{"compound": "monoclinic Fe2Ni5 (0 0 1)", "space_group": "C2/c", "system": "thickness t = 12.7 Å", "method": "HSE12s", "work function Φ [eV]": 3.89}
{"compound": "cubic CoNiTiZn (1 1 0)", "space_group": "F-43m", "system": "thickness t = 4.1 Å", "method": "OFR2", "work function Φ [eV]": 4.22}
{"compound": "orthorhombic BCo3 (1 0 0)", "space_group": "Pnma", "system": "thickness t = 10.2 Å", "method": "r2SCAN+rVV10", "work function Φ [eV]": 4.56}
{"compound": "Te8Ti3Zr", "system": "neutral titanium vacancy defect in a sheet, supercell size: 36 atoms", "method": "r2SCAN+rVV10", "remark": "doubtful", "work function Φ [eV]": 5.38}
{"compound": "tetragonal In4N5Sc (1 0 0)", "space_group": "I4/m", "system": "thickness t = 7.3 Å", "method": "GGA-PBEsol", "remark": "doubtful: the cells may differ in a second way, such as a distortion that only some of them made, so their differences needn't come from the stated change", "work function Φ [eV]": 4.46}
{"compound": "Ta3W2Mo", "space_group": "P3m1", "system": "(11-20) surface, 6.8 Å film", "method": "r2SCAN meta-GGA", "work function Φ [eV]": 4.83}
{"compound": "AgCa2In", "system": "(100)-oriented slab, parent-cubic {110} orientation, thickness of about 10 Å, with replacement of the outermost calcium by lanthanum", "method": "GGA-PBEsol", "work function Φ [eV]": 2.98}
{"compound": "BaCaZn", "system": "(100) film, about 14 Å thick (on the ordered crystal's own axes), with Cd for the outermost Ca", "method": "HSE06 hybrid DFT", "work function Φ [eV]": 2.65}
{"compound": "hexagonal Pd2PtSn3Y3 (10-10)", "space_group": "P-62m", "system": "thickness t = 6.4 Å", "method": "r2SCAN meta-GGA", "work function Φ [eV]": 3.21}
{"compound": "Ta7Ni6", "space_group": "R-3m", "system": "(10-11) surface, 12.5 Å film", "method": "r2SCAN+rVV10", "work function Φ [eV]": 4.43}
{"compound": "Bi2GaSbTe6", "system": "phosphorus replacing tellurium (site 5 of 6) in a sheet, on 1 of 12 sublattice sites", "method": "HSE06 hybrid DFT", "remark": "doubtful", "work function Φ [eV]": 5.39}
{"compound": "Pd2Ge", "space_group": "I4/mmm", "system": "(100) surface, 13.9 Å film", "method": "r2SCAN+rVV10", "work function Φ [eV]": 4.76}
{"compound": "CuGeHf2", "system": "(010)-oriented slab, ~8 Å thick, indexed on the ordered crystal's axes, outermost Cu replaced by Ni", "method": "r2SCAN meta-GGA", "work function Φ [eV]": 3.88}
{"compound": "Ag3Zn3Al", "space_group": "P63/m", "system": "(0001) surface, 11.1 Å film", "method": "r2SCAN+SOC", "remark": "doubtful", "work function Φ [eV]": 4.61}
{"compound": "tetragonal FeMn4Ta5 (1 1 0)", "space_group": "P4/mmm", "system": "thickness t = 4.3 Å", "method": "HISS", "remark": "doubtful", "work function Φ [eV]": 4.61}
{"compound": "hexagonal Al3Ca3Ge2Zn (10-10)", "space_group": "P-62m", "system": "thickness t = 18.1 Å", "method": "HSE06 hybrid DFT", "work function Φ [eV]": 2.87}
{"compound": "hexagonal Au2Nb (11-20)", "space_group": "P6/mmm", "system": "thickness t = 11.6 Å", "method": "r2SCAN+SOC", "work function Φ [eV]": 5.12}
{"compound": "Au5Zn2", "space_group": "C2/c", "system": "(110) surface, 9.1 Å film", "method": "r2SCAN meta-GGA", "work function Φ [eV]": 4.78}
{"compound": "CaTi2Ir2", "space_group": "I4/mmm", "system": "(100) surface, 8.4 Å film", "method": "HSEsol+SOC", "work function Φ [eV]": 3.50}
{"compound": "tetragonal AlPd2SbZr2 (1 1 0)", "space_group": "I-42d", "system": "thickness t = 6.6 Å", "method": "WC", "work function Φ [eV]": 3.92}
{"compound": "AsPd2Te", "system": "(11-20)-oriented slab, about 8 Å thick, with sulfur in place of the outermost tellurium", "method": "DFT-LDA", "work function Φ [eV]": 5.28}
{"compound": "CuI", "system": "neutral iodine vacancy defect in a sheet, supercell size: 36 atoms", "method": "DFT-LDA", "work function Φ [eV]": 5.19}
{"compound": "rhombohedral GaSb (0001)", "space_group": "R-3m", "system": "thickness t = 14.2 Å", "method": "HSE06 hybrid DFT", "work function Φ [eV]": 4.99, "lab value": "GaSb (zincblende, F-43m): work function 4.76 eV"}
{"compound": "CaZr4Zn5", "space_group": "P4/mmm", "system": "(101) surface, 9.9 Å film", "method": "GGA-PBEsol", "work function Φ [eV]": 3.76}